First-principles data

Y2ZrC3 [I4/mmm]
functional: PBEsol
formation energy from the elements: -0.3 eV/atom

TiFeCoSi [F-43m]
functional: MACE-MPA-0 (machine-learned potential)
wavenumber of the lowest-lying optical phonon at the Brillouin zone centre (negative if imaginary): 243.1 cm-1